InGaZnO4 (R3m) with Nb on 6.25% of the In sites (7.7×10²⁰ cm⁻³), crystal with Ga and Zn in separate layers, periodic array of neutral dopants, at the undoped r2SCAN lattice, site symmetry 3m, no spin-orbit coupling | TASK on r2SCAN geometries (remark: not checked against measurements; another form is close in energy, and other methods may prefer it; dopant states pin the Fermi level, so the carrier count is an estimate) | electron–dopant scattering potential (rms matrix element × cell volume) for states 0.60 Å⁻¹ apart and 1.09 eV from the band edge 59 eV Å³
Te-substituted BAs (F-43m, As-site dopant fraction 3.12%, dopant concentration 1.1×10²¹ cm⁻³), periodic array of neutral dopants, at the undoped r2SCAN lattice, no spin-orbit coupling | r2SCAN (remark: not checked against measurements) | electron–dopant scattering potential (rms matrix element × cell volume) for states 0.66 Å⁻¹ apart and 0.01 eV from the band edge 27 eV Å³
hexagonal WS2 (2H, P63/mmc) with 6.25% I occupancy of the S site (2.3×10²¹ I atoms/cm³), bulk layered crystal, periodic array of neutral dopants, at the undoped r2SCAN+rVV10 lattice, no spin-orbit coupling | TASK on r2SCAN+rVV10 geometries (remark: not checked against measurements) | electron–dopant scattering potential (rms matrix element × cell volume) for states 1.14 Å⁻¹ apart and 0.01 eV from the band edge 55 eV Å³
tantalum-doped Zn2SnO4 (P4122) with Ta substituting on 6.25% of Sn sites (7.7×10²⁰ cm⁻³), periodic array of neutral dopants, at the undoped r2SCAN lattice, no spin-orbit coupling | TASK on r2SCAN geometries (remark: not checked against measurements) | electron–dopant scattering potential (rms matrix element × cell volume) for states 0.63 Å⁻¹ apart and 1.11 eV from the band edge 36 eV Å³